Computed values

rev-vdW-DF2 run on SiHI3_ads → SiHI2_ads + I_ads on silicon-terminated Mo3Si(110) (remark: it probably has a faster way to split) finished: stretched I-Si bond length in the TS geometry (bond breaking) = 5.29 Å, rigid-slab imaginary frequency at the first-order saddle point, given as a positive number = 14 cm⁻¹, net Bader charge on the adsorbate in the activated complex = -0.74 e, E_ZPE(TS) − E_ZPE(IS) = 0.00 eV
rev-vdW-DF2 run on SiI2_ads → SiI_ads + I_ads on silicon-terminated TaSi2(10-12) finished: stretched I-Si bond length in the TS geometry (bond breaking) = 2.91 Å, rigid-slab imaginary frequency at the first-order saddle point, given as a positive number = 41 cm⁻¹, net Bader charge on the adsorbate in the activated complex = -0.40 e, E_ZPE(TS) − E_ZPE(IS) = -0.01 eV
rev-vdW-DF2 run on reaction cyclo[CH(SiI)CHCHCHCH]* → cyclo[CH(Si)CHCHCHCH]* + I* on Si-terminated TiSi(210) (axes b < c < a) finished: stretched I-Si bond length in the TS geometry (bond breaking) = 4.35 Å, rigid-slab imaginary frequency at the first-order saddle point, given as a positive number = 30 cm⁻¹, net Bader charge on the adsorbate in the activated complex = -1.72 e, E_ZPE(TS) − E_ZPE(IS) = -0.04 eV
rev-vdW-DF2 run on the reaction SiHI2* → SiHI* + I* on Si-terminated ZrSi2(021) (axes c < a < b) finished: stretched I-Si bond length in the TS geometry (bond breaking) = 3.03 Å, rigid-slab imaginary frequency at the first-order saddle point, given as a positive number = 19 cm⁻¹, net Bader charge on the adsorbate in the activated complex = -0.67 e, E_ZPE(TS) − E_ZPE(IS) = -0.03 eV
rev-vdW-DF2 run on elementary step SiHI2* → SiHI* + I* on the Si-terminated (011) surface of IrSi (axes b < a < c) finished: stretched I-Si bond length in the TS geometry (bond breaking) = 2.78 Å, rigid-slab imaginary frequency at the first-order saddle point, given as a positive number = 62 cm⁻¹, net Bader charge on the adsorbate in the activated complex = 0.29 e, E_ZPE(TS) − E_ZPE(IS) = -0.01 eV